formula; space group; system; method; remark; result; experiment
Ga3Al4P2As5; R3m; -; LDA; -; "calculated widest gap near the Fermi level 1.018 eV; calculated gap between filled and empty levels 1.018 eV"; -
ordered In0.125Ga0.375Al0.5N; P1; Al_{Ga}^× defect (site 2 of 3), 32-atom cell; HSE06; -; "calculated widest gap near the Fermi level 3.281 eV; calculated gap between filled and empty levels 3.281 eV"; -
ordered W0.5Mo0.5SeTe; P-3m1; -; LDA; -; "calculated widest gap near the Fermi level 0.603 eV; calculated gap between filled and empty levels 0.603 eV"; -
triclinic CaSi2O5; -; -; HSE06; -; "calculated widest gap near the Fermi level 6.921 eV; calculated gap between filled and empty levels 6.921 eV"; -
wolframite-type ScTaO4; P2/c; -; DD-r2SCANH; -; "calculated widest gap near the Fermi level 6.627 eV; calculated gap between filled and empty levels 6.627 eV"; -
ScNiAlO4; Imma; -; HSE06; not the ground state; "calculated widest gap near the Fermi level 4.600 eV; calculated gap between filled and empty levels 4.600 eV; largest spin moment on one atom 1.731 μB"; -
RbLiZnO2; C2/m; Au substituting for Zn, 1 in 6; N12-SX; -; "calculated widest gap near the Fermi level 1.984 eV; calculated gap between filled and empty levels 1.605 eV; net spin moment of the cell 1 μB; largest spin moment on one atom 0.345 μB"; -
Li5NbO5; C2/c; neutral Li-on-Nb antisite, 44-atom cell; MS1; -; "calculated widest gap near the Fermi level 2.708 eV; calculated gap between filled and empty levels 1.084 eV"; -
BaCu2Sb2Se6; P-1; As_{Se} defect (next to 1 Cu and 2 Sb), 1 in 18; optPBE-vdW; -; "calculated widest gap near the Fermi level 0.442 eV; calculated gap between filled and empty levels 0.000 eV"; -
ilmenite-type CuVO3; R-3; Ir_{Cu} defect, 1 in 8; DD-RSH-CAM; doubtful: the cells may be in different spin or electronic states, so their differences needn't come from the stated change; "calculated widest gap near the Fermi level 1.977 eV; calculated gap between filled and empty levels 1.977 eV"; -
ordered InSe0.5S0.5; P63mc; -; vdW-DF-C09; -; "calculated widest gap near the Fermi level 0.559 eV; calculated gap between filled and empty levels 0.559 eV"; -
ordered Mg0.25Cd0.5Zn0.25Se; P-42m; v_{Se}^× defect, 32-atom cell; r²SCAN; -; "calculated widest gap near the Fermi level 1.975 eV; calculated gap between filled and empty levels 1.975 eV"; -
VP2O7; P1; -; DSH; -; "calculated widest gap near the Fermi level 7.970 eV; calculated gap between filled and empty levels 7.970 eV; largest spin moment on one atom 0.850 μB"; -
Ag3PSe4; Pmn21; Te substituting for P, 1 in 4; PBEsol; -; "calculated widest gap near the Fermi level 0.644 eV; calculated gap between filled and empty levels 0.000 eV"; -
TaNbO5; P2/m; Cl_{O} defect (site 4 of 6), 1 in 20; PBEsol; -; "calculated widest gap near the Fermi level 1.608 eV; calculated gap between filled and empty levels 0.051 eV"; -
Mg2SiO4; Fd-3m; Bi_{Mg} defect, 6.25% Bi; HSE06; -; "calculated widest gap near the Fermi level 2.558 eV; calculated gap between filled and empty levels 1.740 eV; net spin moment of the cell 1 μB; largest spin moment on one atom 0.166 μB"; undoped Mg2SiO4 (forsterite, Pnma): band gap = 8.7 eV (300 K, normal-incidence specular reflectance)